{"formula": "PtNbSi", "sg": "Pnma", "case": "point defect Zn_Pt, 1 of 8 replaced", "xc": "DFT-HSE06", "remark": "doubtful: it includes the strain energy of another functional's geometry", "ΔE_sub [eV]": 1.63}
{"formula": "CrAl5", "sg": "C2/c", "case": "Ga substituting for Al (next to 9 Al and 3 Cr), 1 in 30", "xc": "PET-OMat-S (machine-learned potential)", "ΔE_sub [eV]": 0.27}
{"formula": "SnGeSi4", "sg": "P3m1", "case": "As substituting for Sn (next to 1 Ge and 3 Si), 1 in 6", "xc": "MACE-MPA-0 (machine-learned potential)", "ΔE_sub [eV]": -0.47}
{"formula": "MoSc3O6", "sg": "R-3", "case": "point defect Hf_Sc, 1 of 12 replaced", "xc": "SCAN+rVV10", "remark": "doubtful: it includes the strain energy of another functional's geometry", "ΔE_sub [eV]": 1.41}
{"formula": "Mg3La4Y", "sg": "P4/mmm", "case": "Ba substituting for La (13-fold site), 1 in 16", "xc": "DFT-r2SCAN", "ΔE_sub [eV]": 0.56}
{"formula": "Ni2Hf3Si4", "sg": "C2/m", "case": "point defect Al_Si (3-fold site), 1 of 12 replaced", "xc": "DFT-r2SCAN", "ΔE_sub [eV]": 0.54}
{"formula": "LaAuCuGa2", "sg": "Cmme", "case": "Zn substituting for Au, 1 in 6", "xc": "AM05", "remark": "doubtful: it includes the strain energy of another functional's geometry", "ΔE_sub [eV]": 0.28}
{"formula": "B1 scandium monoselenide", "case": "point defect Ti_Sc, 1 of 16 replaced", "xc": "DFT-PBEsol", "ΔE_sub [eV]": 1.53}
{"formula": "NiAs-type BaO", "sg": "P63/mmc", "case": "Gd substituting for Ba, 1 in 18", "xc": "DFT-HSE06", "remark": "doubtful", "ΔE_sub [eV]": -0.15}
{"formula": "IrTaHf2", "sg": "P4/mmm", "case": "point defect Pt_Ir, 1 of 8 replaced", "xc": "optB88-vdW", "remark": "doubtful: it includes the strain energy of another functional's geometry", "ΔE_sub [eV]": -0.28}
{"formula": "ZnCd6S7", "sg": "F222", "case": "point defect Hg_Cd (site 1 of 3), 1 of 12 replaced", "xc": "r²SCAN+SOC", "ΔE_sub [eV]": 1.14}
{"formula": "V2Zr4C3N3", "sg": "P3m1", "case": "point defect Mo_V (next to 6 N), 1 of 6 replaced", "xc": "PET-OMat-S (machine-learned potential)", "ΔE_sub [eV]": 1.16}
{"formula": "AlSr3O", "sg": "Pm-3m", "case": "point defect Cl_O, 1 of 8 replaced", "xc": "MACE-MPA-0 (machine-learned potential)", "ΔE_sub [eV]": 2.96}
{"formula": "AlGa8Ni6", "sg": "R-3", "case": "point defect Ge_Ga (6-fold site), 1 of 16 replaced", "xc": "DFT (LDA)", "remark": "doubtful: it includes the strain energy of another functional's geometry", "ΔE_sub [eV]": 0.45}
{"formula": "hafnium digermanide (HfGe2)", "sg": "P3212", "case": "point defect Zr_Hf, 1 of 9 replaced", "xc": "PET-OMAD-S (machine-learned potential)", "ΔE_sub [eV]": -0.30}
{"formula": "ordered BaIn3.5Al0.5", "sg": "C222", "case": "point defect Hg_In (site 1 of 5), 1 of 21 replaced", "xc": "DFT-r2SCAN", "ΔE_sub [eV]": 0.07}